Computed values

With PET-OMat-S (machine-learned potential), we obtain for WNb in Pm-3m a volume of 17.1 Å³ per atom.
With rVV10, we obtain for WMoIrPt in Pmm2, no. 25 a volume of 15.7 Å³ per atom.